Calculated properties

Na2O5PbSr2 [P-1, No. 2]
functional: r²SCAN, from the elastic constants
polycrystalline longitudinal sound velocity: 5.01 km s⁻¹
transverse elastic wave velocity vt of the polycrystalline material: 2.90 km s⁻¹
elastic Debye temperature: 390 K

B2Li2Se5 [Cmme, No. 67]
functional: r²SCAN, from the elastic constants
polycrystalline longitudinal sound velocity: 2.70 km s⁻¹
transverse elastic wave velocity vt of the polycrystalline material: 1.23 km s⁻¹
elastic Debye temperature: 139 K

SrZn2P2 [P-3m1]
functional: r²SCAN, from the elastic constants
polycrystalline longitudinal sound velocity: 5.40 km s⁻¹
transverse elastic wave velocity vt of the polycrystalline material: 3.22 km s⁻¹
elastic Debye temperature: 385 K

BaO8PbW2 [I-4, No. 82]
functional: r²SCAN, from the elastic constants
polycrystalline longitudinal sound velocity: 3.62 km s⁻¹
transverse elastic wave velocity vt of the polycrystalline material: 1.67 km s⁻¹
elastic Debye temperature: 221 K